L12 Pt3Sc (space group Pm-3m)
functional: r2SCAN
maximum phonon energy: 33 meV

CaIrSi3 (space group I4mm)
functional: r2SCAN
maximum phonon energy: 54 meV

1T-Se2Sn (space group P-3m1), conduction-band electrons
functional: PBEsol on HSE06 bands
maximum phonon energy: 31 meV

SrPd2Ge2 (space group I4/mmm)
functional: r2SCAN
maximum phonon energy: 24 meV